First-principles data

When a neutral N vacancy (site 2 of 2) in Zr3Mo3N4 (R32) (40-atom cell) is calculated with PBEsol, the density of states within about 0.4 eV of the Fermi level is 0.505 states/eV per atom.